Computed values

Within optB88-vdW//rev-vdW-DF2, the reaction Al(dmap)* → Al* + dmap* on Al/Cu-terminated θ-CuAl2(101) (dmap: 1-dimethylamino-2-propoxide) (remark: this method puts whole depositions too far uphill) is found to have a reaction energy (each species adsorbed separately) of 0.34 eV.

Within PBEsol on r2SCAN geometries, vacancy-mediated migration of Au in W2C (tungsten carbide) (P-31m) (on W's site, paired with a vacancy of W) (remark: not checked against measurements; activation energies built on it missed their lab check) is found to have a migration barrier (along [001]) of 3.23 eV, a upper bound on the migration barrier (in all three dimensions) of 3.36 eV and a top of the highest hop in which the guest moves (above the lowest guest-vacancy pair) of 2.54 eV.

An In atom (bonded to 6 O; 3.97 Å from the defect) at an O vacancy (charge +2; the missing O was bonded to 2 Ga and 1 Zn; nearest metals Ga at 2.0 Å, Zn at 2.5 Å, Zn at 3.1 Å, Ga at 3.2 Å and Zn at 3.4 Å) in amorphous multicomponent oxide with In, Ga and Zn cations in a mole ratio of 1:3:6 was studied in HSE06 on r2SCAN geometries (remark: such values missed their lab check, which had only other elements; a learned potential made the glass; includes a lasting rearrangement of the glass), where its quadrupole coupling C_Q of ¹¹⁵In equals 164 MHz.

Within LAK on r2SCAN geometries, a Ga atom (with a share of the trapped electrons; neighbours O at 1.90, 1.94 and 1.95 Å; nearest metal Zn at 2.49 Å; 1.61 Å from the defect) at an O vacancy with one H 3.6 Å away (charge -1; as H on metal; the missing O was bonded to 3 In and 1 Ga; the metals nearest to the vacant site are Zn at 1.5 Å, Ga at 1.6 Å, In at 2.5 Å, Zn at 2.8 Å and Zn at 3.5 Å) in amorphous In-Ga-Zn oxide (In:Ga:Zn = 3:1:2) (remark: such values missed their lab check; a learned potential made the glass; it may ionize in a larger cell; metals trap two of the electrons, and in HSE06 such forms are almost never as stable as charge +1) is found to have a quadrupole coupling C_Q of ⁷¹Ga of -19.1 MHz and a field-gradient asymmetry η of 0.39.

An ordered monolayer of the amine C18H39N (R-NH2 → RNH2*, R = octadecyl) on bare Ir(111) surface (4.49 molecules per nm², 2 per cell) was studied in rev-vdW-DF2, where its number of gauche bonds in the tails equals 0 per cell, its mean number of bonds to the surface equals 1 per molecule and its mean bond length from the molecule's N to the surface's Ir equals 2.20 Å.

CH3OH* → CH2OH* + H* on EtCp-precovered Rh(211) (1.7 EtCp/nm²) (1.78 nm² cell) was studied in harmonic transition-state theory on rev-vdW-DF2 (remark: this method missed its lab check on clean surfaces' barriers), where its log10 of the forward rate constant in s⁻¹ (200 °C) equals 7.6, its log10 of the forward rate constant in s⁻¹ (300 °C) equals 8.3, its log10 of the forward rate constant in s⁻¹ (400 °C) equals 8.8 and its log10 of the backward rate constant in s⁻¹ (300 °C, per site at unit coverages) equals 5.7.

Within ωB97M-V/C-PCM//B3LYP-D4 with no outer waters, [Ce(H2O)8]^3+ + CH4N2O <=> [Ce(CH4N2O)(H2O)7]^3+ + H2O (aqueous) (ligand, in any protonation state: urea) (remark: the same calculation in ωB97M-V/SMD missed its lab check) is found to have a log10 of the binding constant at 25 °C of 2.9.

F-43m 3C-SiC with Cd impurities filling 3.12% of the Si sites (N_Cd = 1.5×10²¹ cm⁻³) (periodic array of neutral dopants, at the undoped r2SCAN lattice) was studied in r²SCAN (remark: not checked against measurements), where its mean linear lattice strain if the cell were freed equals 0.518 %, its linear lattice strain per dopant density equals 3.43 Å³ and its calculated change in the band gap from the dopants' lattice strain alone equals 0.010 eV.

Within LAK on r2SCAN geometries, an In atom (bonded to 6 O; to 5 O without the defect; 2.63 Å from the defect) at interstitial H (charge +1; as a hydroxyl; nearest metals In at 2.6 Å, Zn at 2.7 Å, In at 2.7 Å, Ga at 2.7 Å and In at 3.0 Å) in amorphous multicomponent oxide with In, Ga and Zn cations in a mole ratio of 2:1:2 (remark: such values missed their lab check, which had only other elements; a learned potential made the glass) is found to have a quadrupole coupling C_Q of ¹¹⁵In of 285 MHz.

Within r²SCAN, an In atom (with a share of the trapped electrons; neighbours O at 2.16, 2.17, 2.20 and 2.64 Å; nearest metal In at 2.83 Å; 4.54 Å from the defect) at interstitial H (charge -1; as a hydroxyl; nearest metals Ga at 2.5 Å, In at 2.6 Å, In at 2.7 Å, Ga at 2.8 Å and In at 3.5 Å) in amorphous In-Ga oxide (In:Ga = 2:1) (remark: a learned potential made the glass; it may ionize in a larger cell; metals trap two of the electrons, and in HSE06 such forms are almost never as stable as charge +1) is found to have a gain of s electrons in the atom's sphere (relative to the same atom without the defect) of 0.21.

An In atom (bonded to 6 O; 3.54 Å from the defect) at interstitial H (charge -1; as a hydroxyl; nearest metals Ga at 2.3 Å, Ga at 2.5 Å, In at 2.6 Å, In at 3.1 Å and In at 3.2 Å) in amorphous In-Ga-Zn oxide (In:Ga:Zn = 3:2:1) was studied in HSE06 on r2SCAN geometries (remark: such values missed their lab check, which had only other elements; a learned potential made the glass; metals trap two of the electrons, and in HSE06 such forms are almost never as stable as charge +1; includes a lasting rearrangement of the glass), where its quadrupole coupling C_Q of ¹¹⁵In equals -203 MHz.

the electron-attachment-induced fragmentation of vapor-phase TiF4(C2H4) into TiF3(C2H4)⁻ and neutral F was studied in CCSD(T)//ωB97X-D3(BJ) (remark: not checked against measurements; some of this molecule's thresholds have a large triples correction), where its thermochemical threshold energy at 0 K equals 3.26 eV.

NO adsorbed on Mo(110) precovered with 1.7 C6H6 per nm² (1.75 nm² cell) was studied in RPBE//rev-vdW-DF2 (remark: the same calculation in rev-vdW-DF2 missed its lab check on clean surfaces), where its adsorption energy (negative if bound) equals -3.03 eV.

tetragonal HfO2 (P42/nmc) with cation sites 3.12% occupied by Ca and O sites 1.56% vacant for compensation and 3.12% vacant uncompensated (stress-free, one quasi-random Hf31CaO61 cell) was studied in PBEsol (remark: not checked against measurements; the tetragonal cell is distorted, and is tetragonal only on average), where its mean optical permittivity equals 5.49.

Within r²SCAN, Hf diffusion in bulk Ru (remark: this method missed its lab check) is found to have an energy of the substitutional Hf above the most stable state of Hf there of 0.00 eV and an energy of the pair of substitutional Hf and a vacancy on Ru sites above the most stable state of Hf there of 2.51 eV.

Within harmonic transition-state theory on RPBE//rev-vdW-DF2, the elementary step SiF3CH3* → CH3* + SiF3* over silicon-terminated ZrSi2(021) indexed with c < a < b (remark: the reactant is unbound in this method, so this means little) is found to have a log10 of the forward rate constant in s⁻¹ (200 °C) of -7.9, a log10 of the forward rate constant in s⁻¹ (300 °C) of -4.6 and a log10 of the forward rate constant in s⁻¹ (400 °C) of -2.2.